DFT results

With PBEsol, we obtain for ordered Zn0.5Cd0.5SnO3 (space group R32) (remark: doubtful: the cell and its end members may not have kept one structure) a ΔH_mix relative to CdSnO3 (R-3c) and ZnSnO3 (R-3c) of 18.88 meV atom⁻¹.